Calculated properties

r²SCAN+rVV10 run on alpha-cristobalite SiO₂(101) with a surface Cl concentration of 4.9 atoms nm⁻², inhibitor layer of aniline (bound by aniline + Cl* → C6H6N* + HCl), lateral cell area 1.63 nm², 0.6 molecules per square nanometre (remark: this layer may not form) finished: surface coverage θ from the molecules' van der Waals radii = 0.16, maximum gap diameter, d_max = 10.8 Å, mean height of the topmost atoms of the molecules above the surface = 3.9 Å